Calculated properties

compound; symmetry; method; result
Au6RhMn2; C2/m, No. 12; r²SCAN; elastic constant (C46) 3.3 GPa
In2ZnCa2; C2/m, No. 12; r²SCAN; "elastic constant (C11) 75.7 GPa; elastic constant (C12) 25.9 GPa; elastic constant (C13) 24.8 GPa; elastic constant (C22) 70.0 GPa; elastic constant (C23) 34.8 GPa; elastic constant (C33) 68.9 GPa"